Simulation summary

| Crystal | Space group | System | Functional | Remark | Result |
|---|---|---|---|---|---|
| amorphous indium gallium zinc oxide with an atomic ratio of In:Ga:Zn = 2:3:1 | - | Ga atom (bonded to 5 O; 3.16 Å from the defect) at an O vacancy (charge 0; the missing O was bonded to 1 In and 2 Ga; nearest metals Ga at 1.6 Å, In at 1.7 Å, Ga at 2.8 Å, Ga at 3.2 Å and Ga at 3.6 Å) | DFT (r2SCAN) | not checked against measurements; a learned potential made the glass; includes a lasting rearrangement of the glass; with the core hole its sign may differ | initial-state Ga 1s binding-energy shift (relative to its element's mean in the defect-free film) 0.24 eV; initial-state Ga 1s binding-energy shift (relative to the same atom without the defect) -0.09 eV |
| diffusion of the interstitial C along the coincidence interface of Al3Sc(111) with Ta-terminated WC-type TaN(0001) | - | 1:4 coincidence cell, rotation angle 0°, TaN strained by -1.6% and -1.6% | DFT (r2SCAN) | this method missed its lab check; an idealized interface | segregation energy from the same defect in bulk Al3Sc (negative if bound) -0.63 eV |
| Zr | P63/mmc | Bi on Zr's site | PBEsol on r²SCAN geometries | not checked against measurements | solution energy (against bulk Bi) -0.82 eV |
| clean β-Mo2N(001) | - | ordered monolayer of the carboxylic acid C13H26O2 (R-COOH → RCOO* + ½ H2, R = dodecyl), grafting density 3.69 molecules/nm², 2 per simulation cell | BEEF-vdW on rev-vdW-DF2 geometries | this kind of calculation missed its lab check; r2SCAN+rVV10's magnetism here may be an artefact; such changes were mostly too negative | change in work function on coating -0.79 eV |
| AlH3(N(CH3)3)(a) → AlH3(a) + N(CH3)3(a) over Ru (0001) at a F precoverage of 11.8 per nm² | - | surface cell area 1.02 nm² | harmonic transition-state theory on r²SCAN+rVV10//rev-vdW-DF2 | the same calculation in rev-vdW-DF2 missed its lab check on clean surfaces' barriers; any barrier to entering the layer is left out; only an estimate, as no saddle converged; may be too fast, as any rise to the separated fragments isn't counted | log10 of the reaction probability per collision from the gas (300 °C, if the layer doesn't block it) 0.0 |
| SiHCl3 adsorbed on Si-terminated tetragonal MoSi2(112) precovered with 1.8 C6H6 per nm² | - | 1.65 nm² cell | RPBE//rev-vdW-DF2 | the same calculation in rev-vdW-DF2 missed its lab check on clean surfaces | adsorption energy (negative if bound) 0.24 eV |
| m-zirconium(IV) oxide | - | Ta(Zr)-La(Zr) complex, charge +1, spin 1/2, about C1 symmetry, nucleus: Zr with 7 O at 2.01 to 2.71 Å, 2.71 Å from the atom with the most spin | DD-PBE0 on HSE06 geometries | hardly checked against measurements for such a metal; a lower, rearranged state exists; the isotropic part lacks core polarization | axial ⁹¹Zr hyperfine coupling b (A∥ = a + 2b) 0.48 MHz |
| amorphous indium zinc oxide with an atomic In:Zn ratio of 2:1 | - | O atom (bonded to 3 In and 1 Zn; 3.25 Å from the defect) at an O vacancy (charge 0; the missing O was bonded to 4 In; nearest metals In at 1.7 Å, In at 2.4 Å, In at 2.5 Å, In at 2.8 Å and Zn at 3.7 Å) | LAK on r²SCAN geometries | such values missed their lab check; a learned potential made the glass; includes a lasting rearrangement of the glass | quadrupole coupling C_Q of ¹⁷O 1.35 MHz |
| As vacancy near the interface of pseudomorphic In0.5Al0.5As on In0.5Ga0.5As(001) | - | 2.2 Å into In0.5Al0.5As from interface no. 1, site having 2 Al and 2 In atoms as bonding partners | hybrid DFT (HSE06) | one site in one model; one charge is only metastable; this method missed its lab check; includes rebonding | vertical level above valence band of In0.5Ga0.5As (charge +2 to +1) 0.12 eV; relaxation energy after the vertical transition (charge +2 to +1) 0.71 eV; mass-weighted displacement ΔQ between the charge states (+2/+1) 8.4 amu^½ Å |
| H-covered Ge(111) | - | reaction CH3(g) + H* → CH4(g) (abstraction by a radical) at a surface Ge atom, 1.25 nm² cell | HSE06-D3(BJ)//r²SCAN+rVV10 with a ωB97M-V cluster correction | not checked against measurements | adsorption energy before reaction (negative if bound) -0.07 eV; reaction energy (from the separated reactants to the separated products) -1.62 eV |
| gas-phase dissociative electron attachment e⁻ + VH(NHMe)3 → V(NHMe)3⁻ + H | - | - | r²SCAN-D4//ωB97X-D3(BJ) | not checked against measurements | thermochemical threshold energy at 0 K 2.31 eV |
| gaseous In(SiH3)3 | - | name: tris(silyl)indium | binary-encounter-Bethe (BEB) theory on G0W0 levels//ωB97X-D3(BJ) | not checked against measurements | total electron-impact ionization cross section at 70 eV 19.0 Å²; total electron-impact ionization cross section at 100 eV 17.6 Å²; total electron-impact ionization cross section at 200 eV 13.2 Å²; total electron-impact ionization cross section at 500 eV 7.50 Å²; total electron-impact ionization cross section at 1000 eV 4.51 Å² |
| Be+Zr co-substituted GaN in the zinc blende structure (cation site fractions: Be 25%, Zr 25%) | - | σ = 0, single SQS configuration, Ga24Be12Zr12N48 | DFT-PBEsol | not checked against measurements | lattice constant a 4.492 Å |
| scission of the Si–Si bond in the Si native oxide model cluster SiH(OSiH3)(SiH3)-SiH3 by aqueous NH2O⁻ | - | 3 additional explicit H₂O, etchant at 1 mol L⁻¹, associative reaction path | ωB97M-V/C-PCM//B3LYP-D4 | this method missed its lab check | Gibbs energy barrier at 25 °C (largest rise from the reactants or any minimum reached first) 48.2 kJ/mol; log10 of the Eyring rate per bond in s⁻¹ (25 °C, 1 mol/L of etchant) 4.4 |
| ferroelectric orthorhombic hafnium(IV) oxide | - | Ti(Hf)-N(O) complex, charge 0, spin 1/2, on the O site with 3 Hf at a mean 2.10 Å, about C1 symmetry, nucleus: O with 3 Hf at 2.02 to 2.16 Å, 2.69 Å from the atom with the most spin | hybrid DFT (HSE06) | this charge is never the stable one; the electron may be partly the host's own | isotropic ¹⁷O hyperfine coupling a -12.2 MHz; axial ¹⁷O hyperfine coupling b (A∥ = a + 2b) -6.26 MHz; quadrupole coupling eQVzz/h of ¹⁷O 1.82 MHz; field-gradient asymmetry η 0.44; net spin on the atom (in its Voronoi cell) 0.036 electrons; net s spin on the atom (in its PAW sphere) 0.002 electrons |
| the aqueous oxidation of the Si-Si bond of SiHF-Si on an edge of a ten-atom cage cut from silicon and capped with H, as on a (100) face (a cluster model of silicon) by ClO⁻ | - | 3 further explicit waters, etchant at 1 mol/L, multistep oxidation | LC-ωPBE-D3(BJ)/SMD//B3LYP-D4 | this method missed its lab check | Gibbs energy of the reactant complex relative to the separated reactants (25 °C) 31.6 kJ/mol; Gibbs energy of the first transition state relative to the separated reactants (Si-O forms, 25 °C) 41.8 kJ/mol; Gibbs energy of the intermediate relative to the separated reactants (adduct, 25 °C) -1.9 kJ/mol; Gibbs energy of the second transition state relative to the separated reactants (Si-O forms, Si-Si breaks and O-Cl breaks, 25 °C) 46.5 kJ/mol; Gibbs energy of the product complex relative to the separated reactants (25 °C) -450.3 kJ/mol |
| the reaction SiH3N(CH3)2* → SiH2N(CH3)2* + H* on Co/Si-terminated CoSi(100) precovered with 3.4 CO per nm² | - | 1.17 nm² cell | RPBE//rev-vdW-DF2 | an adsorbed state may be short-lived; it may split as it lands | activation barrier from the adsorbed reactant 0.13 eV |
| (101) surface of α-cristobalite SiO2 with 4.9 Q³ silanols per nm² | - | reaction O-SiH2(NEt2)* + NH2 → O-SiH2(NEtCHMe)* + NH3 (hydrogen abstraction by a radical; following O-H* + SiH2(NEt2)2 → O-SiH2(NEt2)* + HNEt2; the grafted Si is bonded to one O of the surface), 1.63 nm² supercell | HSE06-D3(BJ)//r²SCAN+rVV10 | not checked against measurements | adsorption energy before reaction (negative if bound) -0.40 eV |
| amorphous gallium zinc oxide with an atomic Ga:Zn ratio of 2:1 | - | O atom (bonded to 3 Ga at 1.80 to 2.07 Å), defect-free, melt-quenched sample 5 | r²SCAN with semicore states | such values missed their lab check; a learned potential made the glass; the sign means little, as η is near 1 | quadrupole coupling C_Q of ¹⁷O 5.85 MHz |
| β-Si3N4(0001) surface terminated with 6.0 OH and 6.0 NH per nm² | - | band of the bend of NH bonded to two Si (mixed with the torsion of OH bonded to Si; the lower in wavenumber of 2 such; one mode per cell) at the reacting site before the step O-H* + Hf(NMe2)4 → O-Hf(NMe2)3* + HNMe2, cell area 1.5 nm² | DFT-PBEsol | not checked against measurements | infrared intensity (per cell, field normal to the surface) 6.0 km/mol |
| 4H-carborundum | No. 186 | F(i)-Ga(Si) complex, energetically preferred configuration in each charge state | DFT (r2SCAN) | the pair may not be bound; not checked against measurements | relaxation volume (charge -2, Fermi level at the valence band top) 13.6 Å³; relaxation volume (charge -2, Fermi level at the conduction band bottom) 12.8 Å³; slope of the formation energy with tensile biaxial strain in the (001) plane (charge -2, Fermi level at the valence band top) -284 meV/%; slope of the formation energy with tensile strain under uniaxial stress along [100] (charge -2, Fermi level at the valence band top, minimum over orientations) -124 meV/%; slope of the formation energy with tensile strain under uniaxial stress along [100] (charge -2, Fermi level at the valence band top, maximum over orientations) -109 meV/% |
| zinc-blende SiGe | No. 216 | Nb(Si), an ordered alloy, charge 0, spin 1/2, about D2d symmetry, nucleus: Nb with 4 Ge at 2.54 Å, part of the defect and with the most spin | hybrid DFT (HSE06) | not checked against measurements | quadrupole coupling eQVzz/h of ⁹³Nb -49.8 MHz; field-gradient asymmetry η 0.00 |
| intermediate of the gas-phase ligand exchange Ir(cod)Cp + AlCl3 → Ir(cod)Cl + AlCpCl2 | - | singlet, with both the old and the new bonds; cod: 1,5-cyclooctadiene | ωB97X-D3(BJ) | - | Al-C distance (bond that the reaction forms) 2.03 Å; Al-C Mayer bond order (bond that the reaction forms) 0.93 |
| MgZnO2 in space group Pmc2₁ with 3.12% In substitution on the Zn sublattice, 6.6×10²⁰ cm⁻³ | - | ordered alloy, neutral dopants in a periodic supercell, undoped r2SCAN lattice parameters, without SOC | LAK on r²SCAN geometries | not checked against measurements | shift of the valence band edge on doping (aligned at the host's cores) -0.017 eV; spectral weight kept by the valence band edge 96 %; share of the valence band edge on In 0.0 %; shift of the conduction band edge on doping (aligned at the host's cores) -0.136 eV; spectral weight kept by the conduction band edge 96 %; share of the conduction band edge on In 8.3 % |